Calculated properties

crystal & symmetry & case & theory & result & experiment \\
\hline
SrTaF$_7$ & P2$_1$/m & - & HSE06+BSE & binding energy of the lowest direct exciton 3.043 eV; energy of the lowest bright exciton 6.451 eV; refractive index at 589 nm with excitons 1.615 & - \\
beta-hafnium chloronitride & - & - & HSE06+BSE & binding energy of the lowest direct exciton 0.629 eV; refractive index at 589 nm with excitons 2.254 & - \\
Li$_2$NaTaS$_4$ & P$\bar{4}$2m & - & G0W0+BSE & binding energy of the lowest direct exciton 2.034 eV; energy of the lowest bright exciton 4.349 eV; refractive index at 589 nm with excitons 1.760 & - \\
silicon(IV) oxide & Cc & (010) in-plane biaxial strain of +1.6%, no out-of-plane cell relaxation & HSE06+BSE & binding energy of the lowest direct exciton 1.323 eV; refractive index at 589 nm with excitons 1.529 & unstrained SiO2 (tridymite, Cc): refractive index = 1.47 (at 589 nm, average over directions); unstrained SiO2 (α-quartz, P3121): exciton binding energy = 0.6 eV (single crystal, approximate, absorption edge minus first exciton peak) \\